At the r2SCAN+rVV10 level, Mg2HgSe3 in Cc shows an electron band mass of 0.19 m0.
At the DFT-r2SCAN level, Zr3Au2Zn9 in Immm shows a CIELAB lightness of 78, an a* value of 0.00, a colour coordinate b* of 8 and a CIELAB chroma C* of 8.
At the DFT-r2SCAN level, AgScPuS4 in Imma shows a formation energy per atom of -1.61 eV atom⁻¹.
According to DFT-r2SCAN, melilite-type Be2GeLa2O7 has a hole effective mass in the ab plane of 2.7 m0 and a hole effective mass along c of 2.9 m0.
According to DFT-r2SCAN, BiFeIO6 in P-31c has a number of 5p electrons per iodine atom in filled states of 1.7, a centroid of the occupied I 5p PDOS (E_VBM = 0) of -7.79 eV, a number of 2p electrons per oxygen atom in filled states of 4.9 and a centroid of the occupied O 2p PDOS (E_VBM = 0) of -4.28 eV.
At the DFT-r2SCAN level, monoclinic Pt-Ag-Au compound PtAgAu in C2/m, #12 shows an interband part of Im ε(ω) at a photon energy of 0.5 eV of 49, an interband part of Im ε(ω) at a photon energy of 0.75 eV of 33, an interband part of Im ε(ω) at a photon energy of 1 eV of 27, an interband part of Im ε(ω) at a photon energy of 1.25 eV of 22, an interband part of Im ε(ω) at a photon energy of 1.5 eV of 21 and an interband part of Im ε(ω) at a photon energy of 2 eV of 19.
According to DFT-r2SCAN, EuSnF7 in P21 has a number of 5p electrons per tin atom in filled states of 0.6, a centroid of the occupied Sn 5p PDOS (E_VBM = 0) of -4.35 eV, a number of 2p electrons per fluorine atom in filled states of 5.6 and a centroid of the occupied F 2p PDOS (E_VBM = 0) of -2.57 eV.
At the DFT-r2SCAN level, monoclinic nickel iridium silicide Ni6Ir2Si in C2/m, #12 shows a saturation magnetisation μ_0M_s of 0.46 T and a spin polarization at EF of -43 %.